Calculated properties

formula, theory, remark, diffusion barrier of the S_IrV_Ir pair along [1-10] [eV], diffusion barrier of the S_IrV_Ir pair along [11-1] [eV], energy barrier for S interstitial or interstitialcy migration along [1-10] [eV], energy barrier for S interstitial or interstitialcy migration along [11-1] [eV]
sulfur diffusing along a symmetric Σ3 (112)[1-10] tilt boundary in FCC iridium, RPBE, the same calculation in r2SCAN missed its lab check, 1.60, 1.53, 0.48, 2.82